NaNp5S8 in I-4; r²SCAN shifted to the HSE06 gap; ordinary refractive index at 589 nm 3.54; RI at 589 nm (along c) 3.83
Ga2SbOCl7 in P21/m; r²SCAN+rVV10; linear pressure coefficient of E_g -190 meV/GPa; theoretical slope of E_g versus the natural logarithm of volume 1.93 eV; theoretical volume deformation potential of the minimum direct band gap 1.69 eV; bulk modulus (K) 10.2 GPa
Mn3O2F4 in P42/mnm; r²SCAN+U; linear pressure coefficient of E_g -47.7 meV/GPa; theoretical slope of E_g versus the natural logarithm of volume 4.68 eV; theoretical volume deformation potential of the minimum direct band gap 4.70 eV; normalized volume derivative of the magnetic moment, (V/M)(dM/dV) 0.12; bulk modulus (K) 98.2 GPa
CoMnGaO4 in P4122; r²SCAN+U; average volume of cobalt atoms by Bader partitioning 11.3 Å^3; average volume of manganese atoms by Bader partitioning 7.8 Å^3; average volume of gallium atoms by Bader partitioning 7.0 Å^3; average volume of oxygen atoms by Bader partitioning 12.1 Å^3
K3InC12O12F18 in P-3; DFT (r2SCAN); volume 14.2 Å³/atom
Ca3La2Sb3O14 in C2/m; DFT (r2SCAN); elastic constant C11 218 GPa; elastic constant C12 91.0 GPa; elastic constant C13 80.8 GPa; elastic constant C22 269 GPa; elastic constant C23 83.5 GPa; elastic constant C33 277 GPa
Tl2PbCuF6 in P-1; DFT (r2SCAN); minimum copper–fluorine bond distance d_min 1.91 Å; minimum lead–fluorine bond distance d_min 2.43 Å; minimum thallium–fluorine bond distance d_min 2.66 Å
Mg3AgIn12 in P4/mmm; DFT (r2SCAN); (ρλ)_max (worst transport axis) 11.2 ×10⁻¹⁶ Ω m²
HoSI in Pmmn; r²SCAN+rVV10 shifted to the HSE06 gap; refractive index for 589 nm light polarised parallel to the a-axis 2.35; refractive index along the b axis at 589 nm 2.27; RI at 589 nm (along c) 2.23
KCuRhBr6 in C2; hybrid DFT (HSE06); theoretical band gap 1.77 eV
CaGa2O4 in Pbcm; DFT (r2SCAN); 4s orbital population per Ga atom (occupied states) 0.5; occupied Ga 4s band centre relative to the VBM -5.04 eV; 4p orbital population per Ga atom (occupied states) 0.8; occupied Ga 4p band centre relative to the VBM -2.97 eV; 2p orbital population per O atom (occupied states) 5.0; occupied O 2p band centre relative to the VBM -1.85 eV
TaW2Mo in Immm; DFT (r2SCAN); Ta 5d PDOS at E_F (states/eV/Ta atom) 0.30; W 5d PDOS at E_F (states/eV/W atom) 0.30; Mo 4d PDOS at E_F (states/eV/Mo atom) 0.27
AgBiO3 in C2/m; DFT (r2SCAN); DOS at the Fermi level 0.076 per eV per atom
SrCa3Pt in Cm; DFT (r2SCAN); volume 35.2 Å³/atom
CsNa2Cu3P2 in R-3m; DFT (r2SCAN); P-site V_zz -0.021 ×10²¹ V/m²; asymmetry parameter η of the P EFG tensor 0.00
CuS2O7 in P-1; r²SCAN+U; volume 13.6 Å³/atom
KCoTeO6 in P312; r²SCAN+U; N_V (300 K) 1.1e+20 per cm³; spacing between the uppermost valence band and the next one of like spin 0.32 eV; splitting between the highest spin-up and highest spin-down valence states 0.37 eV
Hf4Fe3Ni in Pmmm; DFT (r2SCAN); volume 15.7 Å³/atom
CuNi3O6 in Cmmm; r²SCAN+U; reflectivity for light of wavelength 450 nm 37 %; reflectivity for light of wavelength 550 nm 38 %; reflectivity for light of wavelength 633 nm 39 %; reflectivity for light of wavelength 650 nm 39 %
Na2SrCdF6 in P21/c; r²SCAN shifted to the HSE06 gap; n(0) 1.42; high-frequency dielectric constant ε_∞ 2.03; RI at 589 nm 1.43; optical anisotropy Δn in the long-wavelength limit 0.008; birefringence at a wavelength of 589 nm 0.008; ν_d 82
thallium manganese chloride in Pnma; hybrid DFT (HSE06); theoretical band gap 3.71 eV
Sc6SiS5 in C2/m; DFT (r2SCAN); free-carrier plasma frequency 4.45 eV; root-mean-square Fermi velocity 5.58 ×10⁵ m/s; ρλ 14.8 ×10⁻¹⁶ Ω m²; minimum plasma energy ħω_p 4.15 eV; maximum Drude plasma frequency 4.76 eV; electrical resistivity times electron mean free path (ρ·λ) for transport along the best axis 13.4 ×10⁻¹⁶ Ω m²
TbNiGa4 in Cmcm; DFT (r2SCAN); real part of the dielectric function at 633 nm -3.2; imaginary part of the dielectric function at 633 nm 27
La4GeAsTe2 in P2/m; r²SCAN+rVV10; minimum lanthanum–germanium bond distance d_min 3.05 Å; minimum lanthanum–arsenic bond distance d_min 3.07 Å; minimum lanthanum–tellurium bond distance d_min 3.27 Å
La2Pd4AgGe3 in P-4m2; DFT (r2SCAN); hyperbolic bandwidth 0.00 eV; average interband ε₂ between 800 and 2500 nm 31
Ag9Zn2Al in P4/mmm; DFT (r2SCAN); imaginary dielectric function ε_2 (interband only) at 0.5 eV 91; imaginary dielectric function ε_2 (interband only) at 0.75 eV 29; imaginary dielectric function ε_2 (interband only) at 1 eV 12; imaginary dielectric function ε_2 (interband only) at 1.25 eV 6.3; imaginary dielectric function ε_2 (interband only) at 1.5 eV 3.7; imaginary dielectric function ε_2 (interband only) at 2 eV 6.6
HfTiMnCo in P4mm; DFT (r2SCAN); Co-site V_zz -2.55 ×10²¹ V/m²; asymmetry parameter η of the Co EFG tensor 0.00; Co NQCC (absolute value) 25.9 MHz; max. NQR freq. (Co) 5.55 MHz
Cs2Ag2ZrS4 in C222; r²SCAN+rVV10; mean Bader charge on cesium atoms 0.81 e; mean Bader charge on silver atoms 0.30 e; mean Bader charge on zirconium atoms 1.97 e; mean Bader charge on sulfur atoms -1.05 e
Ti2PtCu in I4/mmm; DFT (r2SCAN); volume 14.8 Å³/atom
Pd3ScS4 in Pm-3n; DFT (r2SCAN); imaginary dielectric function ε_2 (interband only) at 0.5 eV 21; imaginary dielectric function ε_2 (interband only) at 0.75 eV 8.2; imaginary dielectric function ε_2 (interband only) at 1 eV 5.5; imaginary dielectric function ε_2 (interband only) at 1.25 eV 3.9; imaginary dielectric function ε_2 (interband only) at 1.5 eV 8.8; imaginary dielectric function ε_2 (interband only) at 2 eV 11
K2Fe(SO4)2·6H2O in P21/c; r²SCAN+U shifted to the HSE06 gap; index of refraction for 589 nm light polarized perpendicular to the bc-plane 1.52; refractive index along the b axis at 589 nm 1.53; RI at 589 nm (along c) 1.54; vs experimental value: refractive index = 1.476 (at 589 nm)
CaIn2Bi3 in C2/c; r²SCAN+rVV10; mean Bader charge on calcium atoms 1.34 e; mean Bader charge on indium atoms 0.11 e; mean Bader charge on bismuth atoms -0.52 e